| crystal | method | remark | result |
|---|---|---|---|
| freestanding monolayer 2H-WSe2 with CN at the Se site | rev-vdW-DF2 | - | most stable charge with Fermi level in mid gap 0.00 e |
| substitutional Hf on the Mo site in freestanding 2H-MoTe2 monolayer | HSE06 hybrid DFT | a charge is only barely stable | most stable charge with Fermi level in mid gap -1 e; highest stable charge 1 e; lowest stable charge -2 e |